Calculated properties

At the SevenNet-0 (machine-learned potential) level, PtAgCuIn (Pmmm, orthorhombic) shows a formation energy of -0.2 eV/atom.

At the vdW-DF-cx level, ScVCl6 (P-31m, trigonal) shows a formation energy of -1.9 eV/atom.

At the r²SCAN level, Pb8S2Se5Te (Pm, monoclinic) (remark: doubtful: it includes the strain energy of another functional's geometry) shows a formation energy of -0.6 eV/atom.

At the PBE+rVV10L level, Zr2V2WRe (C2/m, monoclinic) (remark: doubtful: it includes the strain energy of another functional's geometry) shows a formation energy of -0.2 eV/atom.